DFT results

Within hybrid DFT (HSE06), tellurium substituting for arsenic (site 2 of 2) in As₂In₆PSb₃ (P3m1) (substituted fraction x = 1/6) is found to have a computed highest occupied to lowest unoccupied eigenvalue gap of 0.000 eV.
Cobalt substituting for iridium in BaCuIrNi (R3m) (substituted fraction x = 1/8) was studied in r2SCAN+rVV10, where its average DOS within approximately ±0.4 eV of the Fermi level equals 0.666 states/eV per atom, its spin polarisation of the electronic states near the Fermi level equals -9.10 %, its cell spin magnetic moment equals 3.113 μB and its highest spin magnetic moment among all atomic sites equals 2.064 μB.
Within HISS, germanium substituting for indium (9-fold site) in In₃La₅O (Fmmm) (substituted fraction x = 1/12) (remark: doubtful: the average over energy may be far from the value at the Fermi level itself, and can even change the other way) is found to have an average DOS within approximately ±0.4 eV of the Fermi level of 0.587 states/eV per atom.
Within hybrid DFT (HSE06), O₈Pb₂Ti₃(1 1 0) surface (C2/m) (16.0 Å thick film) is found to have a surface energy σ of 0.5 J/m2.
PtSeTe (P3̄m1) was studied in rVV10, where its average DOS within approximately ±0.4 eV of the Fermi level equals 0.381 states/eV per atom.
A neutral lanthanum vacancy defect in LaMgNi₄ (F4̄3m) (24-atom supercell) was studied in AM05, where its average DOS within approximately ±0.4 eV of the Fermi level equals 0.999 states/eV per atom.
OScTi(1 1 0) surface (P4/nmm) (8.9 Å thick film) was studied in DFT (r2SCAN), where its work function equals 3.2 eV.
Aluminum substituting for gallium (site 2 of 4) in As₇Ga₈P (R3) (substituted fraction x = 1/16) was studied in DFT (r2SCAN), where its a-axis length equals 9.794 Å, its unit-cell edge length c equals 12.01 Å, its average distance from the dopant site to its 4 nearest neighbors equals 2.485 Å and its relative change in volume per atom equals 0.027 %.
Within hybrid DFT (HSE06), a neutral boron vacancy defect (site 2 of 2) in B₂Ga₃P₅ (R3m) (30-atom supercell) is found to have a computed highest occupied to lowest unoccupied eigenvalue gap of 0.000 eV.
Within DFT-LDA, SnC2O4 (C2/c) is found to have a computed maximum gap around the Fermi energy of 2.507 eV and a computed highest occupied to lowest unoccupied eigenvalue gap of 2.507 eV.
Within DFT (r2SCAN), Zn substituting for Ni in Rh3Ni (Pm-3m) (1 in 8) is found to have an average DOS within approximately ±0.4 eV of the Fermi level of 1.107 states/eV per atom, a spin polarisation of the electronic states near the Fermi level of -24.67 % and a highest spin magnetic moment among all atomic sites of 1.021 μB.
LiNa₃S₄ (C222) was studied in optB88-vdW, where its V/N equals 27 Å3/atom.
GeSc₂ (P4/nmm) was studied in DFT (PBEsol), where its average DOS within approximately ±0.2 eV of the Fermi level equals 0.804 states/eV per atom.
A neutral gallium vacancy defect (site 6 of 6) in AlAsGa₆Sb₆ (R3m) (42-atom supercell) was studied in DFT (r2SCAN), where its average DOS within approximately ±0.4 eV of the Fermi level equals 0.182 states/eV per atom.
Within PET-OMat-S (machine-learned potential), a neutral palladium-on-magnesium antisite in AgMgPdPt (Pmmm) (relative to the pure elements, supercell of 32 atoms) is found to have a formation energy E_f of 1.8 eV.
SrCa4O5 (C2/m) was studied in hybrid DFT (HSE06), where its shortest interatomic distance equals 2.353 Å.
VSn2Se6 (R-3) was studied in rVV10 (remark: not the ground state; doubtful), where its V/N equals 25 Å3/atom.
Within PBEsol+SOC, CoIr(0 0 1) surface (I4₁/amd) (3.7 Å thick film) is found to have a work function of 5.3 eV.
MoNb₂Ta₄ (Cmmm) was studied in PET-MAD-S 1.6 (machine-learned potential), where its E_f equals 0.1 eV per atom.
Within DFT (r2SCAN), a neutral silver vacancy defect in AgAu₂Y₃ (P4/mmm) (24-atom supercell) is found to have an average displacement of first-nearest-neighbor atoms away from the defect site of -0.025 Å and a maximum host-atom displacement of 0.055 Å.
Within DFT (PBEsol), HgTm(1 1 0) surface (Pm3̄m) (5.2 Å thick film) is found to have a work function of 3.4 eV.
Sulfur substituting for antimony (site 2 of 3) in Al₂Ga₅P₄Sb₃ (Cm) (substituted fraction x = 1/9) was studied in hybrid DFT (HSE06), where its computed maximum gap around the Fermi energy equals 0.364 eV and its computed highest occupied to lowest unoccupied eigenvalue gap equals 0.000 eV.
Within PBEsol+DMFT, molybdenum substituting for manganese (next to 7 Al and 5 Mn) in gamma2-Al₈Mn₅ (substituted fraction x = 1/10) is found to have a maximum PM-phase persistent d-shell moment of 2.296 μB and a largest unscreened (instantaneous) d-shell local moment of 2.854 μB.
A neutral gallium vacancy defect in Al₅As₂GaSb₄ (P3m1) (48-atom supercell) was studied in optB88-vdW (remark: doubtful: the moment doesn't fit the electron count, so bands are partly filled on this k-mesh), where its cell spin magnetic moment equals 0.519 μB and its highest spin magnetic moment among all atomic sites equals 0.086 μB.